crystal, space group, system, method, remark, result
Ni₂Si, "Pnma, no. 62", "vacant Ni site, the 4c Ni site whose nearest neighbor is Si at 2.32 Å", LAK + defect scattering theory, not checked against measurements, "Δρ0,avg/c in the dilute limit 10.8 μΩ cm per at.%"
CoSi₂, "Fm-3m, no. 225", interstitial Ge, RPBE + defect scattering theory, not checked against measurements, Δρ0/c in the dilute limit 6.10 μΩ cm per at.%
Ni₅Al₃, "Cmmm, no. 65", "interstitial N, with the a axis shorter than b", LAK + defect scattering theory, not checked against measurements, "Δρ0,avg/c in the dilute limit 28.8 μΩ cm per at.%"
Mo3Si, Pm-3n, interstitial N, PBEsol + defect scattering theory, not checked against measurements, Δρ0/c in the dilute limit 15.5 μΩ cm per at.%
Pd₂Al₃, "P-3m1, no. 164", interstitial Cl, PBEsol + defect scattering theory, not checked against measurements; a host atom left its site as it relaxed, "Δρ0,avg/c in the dilute limit 31.9 μΩ cm per at.%"
Al₃Ti, "I4/mmm, no. 139", "Cl incorporated on the Al sublattice, the 2b Al site, D022 structure", PBEsol + defect scattering theory, not checked against measurements, "Δρ0,avg/c in the dilute limit 17.4 μΩ cm per at.%"
Au, "Fm-3m, no. 225", substitutional Sb atom, RPBE + defect scattering theory, -, Δρ0/c in the dilute limit 6.84 μΩ cm per at.%
Ni₂Al₃, "P-3m1, no. 164", off-center substitutional H at the Ni site, LAK + defect scattering theory, not checked against measurements, "Δρ0,avg/c in the dilute limit 11.6 μΩ cm per at.%"